Calculated properties

Within r²SCAN, the Be(Ga)–H(i) center in GaN (gallium nitride) (ground-state structure at each charge state q) (remark: not checked against measurements) is found to have a defect relaxation volume for q = 0 of -1.7 Å3, a biaxial strain coefficient of the formation energy, (001) plane, tensile strain positive, charge state q = 0 of 133 meV/% and a strain coefficient of the formation energy for uniaxial stress along [100], tension positive, charge state q = 0 of 45 meV/%.

Within ωB97M-V/SMD//B3LYP-D4 with 12 explicit outer waters, aqueous [Sn(CH2N5)(OH)(H2O)2] (seesaw, singlet, ligand bound by 1 ring N; ligand, in any protonation state: 5-aminotetrazolate) is found to have a combined IAO charge of all outer-sphere H2O molecules of -0.02 e.

The recoil ejection of SiF from the surface of Si(111) with singly terminated top-layer atoms (2.6 per nm² carrying F instead of Cl, any others keeping Cl) (COM kick to SiF along the outward normal, E_recoil = 7.731 eV, 3 Si-Si bonds to slab, group's Si at depth 2.06 Å from topmost atom, A_cell = 1.15 nm², T = 0 K, one run) was studied in r2SCAN molecular dynamics, where its normal translational energy of SiF at t = 9.38 fs equals 6.81 eV, its normal translational energy of SiF at t = 19.9 fs equals 4.70 eV, its normal translational energy of SiF at t = 33.34 fs equals 2.69 eV, its normal translational energy of SiF at t = 49.5 fs equals 2.04 eV, its normal translational energy of SiF at t = 67.37 fs equals 1.65 eV and its normal translational energy of SiF at t = 86.85 fs equals 1.32 eV.

The reaction ZrH3* + F* + SiH4(g) → ZrH4* + SiH3F(g) at a top Zr atom (originally bonded to 6 F) on β-ZrF4(-111) slab (surface unit cell of 1.80 nm²) was studied in ωB97M-V//r2SCAN+rVV10 (remark: not checked against measurements), where its ΔE_rxn for the ligand-uptake step equals 0.36 eV.

Within HSE06 on r2SCAN geometries, an O atom (bonded to 1 In and 3 Zn; 3.06 Å from the defect) at interstitial H (charge -1; as a hydroxyl; nearest metals Zn at 2.2 Å, In at 2.4 Å, In at 2.6 Å, Zn at 2.7 Å and Zn at 2.8 Å) in amorphous phase of In-Ga-Zn-O with 2:1:3 cation stoichiometry (remark: such values missed their lab check; a learned potential made the glass; it may ionize in a larger cell; metals trap two of the electrons, and in HSE06 such forms are almost never as stable as charge +1) is found to have an electric quadrupole coupling constant C_Q of the O-17 nucleus of -3.44 MHz.

the CoCl2/Zn(C2H5)2 thermal ALD process for Co on Co(0001) (doses: 10 Pa for 2 s then 100 Pa for 10 s, with 5 s purges) was studied in a mean-field microkinetic model on optB88-vdW//rev-vdW-DF2 (worse than guessing on published processes) (remark: this model missed its lab check; growth may be false or begin too cold, as the functionals may put it too far downhill; saturation is unsure, as dense layers rebuild the surface; unlimited, CVD-like growth from an endless supply of gas, with solid C favoured), where its net growth per cycle (GPC) of Co at 400 °C equals 0.74 atoms/nm².

Si-O bond breaking by H3PO4 in the water-solvated Si(CH3)(OH)2-OSiH3 cluster model of a low-permittivity organosilicate (2 additional explicit water molecules, 1 M etchant, associative mechanism) was studied in ωB97M-V/C-PCM//B3LYP-D4 (remark: this method missed its lab check), where its maximum Gibbs energy rise from the reactants or any minimum to a later transition state at 25 °C equals 77.1 kJ/mol and its log10 k (Eyring, per bond, k in s⁻¹, 25 °C, 1 M etchant) equals -0.7.

Within HSE, the Ge(Al)–Zn(Al) center in AlN (aluminum nitride) (charge -1, spin 1/2, about C1 symmetry, nucleus: N with 3 Al at 1.86 to 1.88 Å and 1 Ge at 1.99 Å, 1.99 Å from the atom with the most spin) (remark: this charge is never the stable one) is found to have a p-orbital spin population in the atom's PAW sphere of 0.083 electrons.

Within rev-vdW-DF2, the band of the bend of OH bonded to Ga (the higher in wavenumber of 2 such; one mode per cell) at the reacting site before the step O-H* + O-AlCl2* → (O)2AlCl* + HCl (earlier: AlCl3 monomer binds at O-H and loses Cl as HCl) on amorphous InGaZnO4 slab bearing 6.9 OH per square nanometer of surface (1.2 nm² supercell) (remark: such values missed their lab check in r2SCAN+rVV10; one small patch, and a learned potential made the glass; other bonds also changed, which the equation doesn't show) is found to have a band position (harmonic approximation) of 866 cm⁻¹.

The band of the antisymmetric deformation of CH3 bonded to two Al (2 modes per cell) at the reacting site after the step O-SiMe3* + Al2Me6 → O-Al2Me5* + SiMe4 (earlier: SiMe3(NMe2) binds at O-H and loses NMe2 as HNMe2) on α-cristobalite SiO2(101) with 4.9 single silanols per nm² (1.6 nm² cell) was studied in GGA-PBEsol (remark: such values missed their lab check in r2SCAN+rVV10; the product may have lower forms), where its intensity-weighted ⟨ν̃_harm⟩ equals 1348 cm⁻¹.

Within HISS, Ti on Si's site in Si2N2O [Cmc21] (net spin 2 μB at charge -2 and 1 μB at charge -3, in a metastable form at charge -2) (remark: one charge is never the lowest (negative U); such barriers missed their lab check, and real ones can be far lower) is found to have a classical electron capture barrier at charge -2 from the configuration coordinate diagram of 0.45 eV, a nonradiative electron capture barrier in the Marcus approximation, charge state -2 before capture of 0.55 eV and an activation barrier for capture of a hole at charge -3, Marcus model of 1.94 eV.

A Ga atom (bonded to 5 O; 4.00 Å from the defect) at an O vacancy holding one H (charge -1; as H on metal; the missing O was bonded to 3 Ga; nearest metals Ga at 1.4 Å, Ga at 1.7 Å, Ga at 2.1 Å, Ga at 3.1 Å and Ga at 3.5 Å) in Ga2O3 (amorphous) was studied in r²SCAN (remark: not checked against measurements; a learned potential made the glass; metals trap two of the electrons; without the cell's charged background, about 0.2 eV higher per unit of positive charge; with the core hole its sign may differ), where its initial-state Ga 1s core-level binding energy shift relative to the Ga average in the defect-free film equals -0.20 eV and its initial-state contribution to the Ga 1s binding energy shift, referenced to the same atom with no defect present equals 0.00 eV.

Within HSE06 on r2SCAN+rVV10 geometries, polar orthorhombic (Pca21) ZrO2 with Ti on 12.5% of the cation sites (epitaxial constraint: polar phase (001), biaxial strain -2%, orientation of lowest energy for this phase, 1 SQS, Zr28Ti4O64) (remark: not checked against measurements) is found to have a calculated VBM–CBM gap (counting any defect levels) of 4.6 eV.

Within rev-vdW-DF2, the elementary step C2H2(ads) → CHC(ads) + H(ads) on CsCl-structured RuSi(110) terminated by both Ru and Si, at SiCl precoverage of 9.3 nm⁻² (0.97 nm² surface supercell) (remark: the layer has a lower arrangement that the search missed; the surface itself rearranges; the layer rearranges into a lower form than its reference) is found to have a d(C–H) at the transition state for the bond being cleaved of 1.44 angstrom, a magnitude of the imaginary frequency at the transition state in the rigid-slab approximation of 817 cm⁻¹, a q_ads(TS), net Bader charge of -1.53 e and a change in forward activation energy on including zero-point energy of -0.16 eV.

Within rev-vdW-DF2, the reaction Al(iPr-amd)* → Al* + iPr-amd* on Al/Cu-terminated θ-CuAl2(101) (iPr-amd: N,N'-diisopropylacetamidinate) (remark: this method missed its lab check; the saddle has no imaginary mode on a rigid slab; the surface itself rearranges) is found to have an E_a from the adsorbed reactant of 0.57 eV.

zinc-blende SiC (3C, F-43m) with 3.12% O substitution on the C sublattice (1.5×10²¹ dopants/cm³) (periodically repeated neutral impurity with 3m point symmetry, at the pure host's r2SCAN lattice constants, SOC not included) was studied in r²SCAN (remark: not checked against measurements; another form is close in energy, and other methods may prefer it), where its shift of the lowest split CBM level upon doping equals -0.558 eV, its unfolding weight of the lowest-energy CBM sublevel equals 30 %, its doping-induced shift of the second-lowest level of the split conduction band edge equals 0.072 eV and its spectral weight of the second-lowest level of the split conduction band edge equals 66 %.